{"compound": "Pd2Be", "space_group": "I4/mmm", "method": "hybrid DFT (HSE06)", "remark": "not checked against measurements", "ballistic conductance per unit area across the (001) plane [×10¹⁵ S/m²]": 0.763, "ballistic conductance per unit area across the (100) plane [×10¹⁵ S/m²]": 0.837, "ballistic conductance per unit area across the (110) plane [×10¹⁵ S/m²]": 0.819, "ballistic conductance per unit area across the (101) plane [×10¹⁵ S/m²]": 0.815, "ballistic conductance per unit area across the (111) plane [×10¹⁵ S/m²]": 0.825, "orientation-averaged ballistic conductance per unit area [×10¹⁵ S/m²]": 0.813}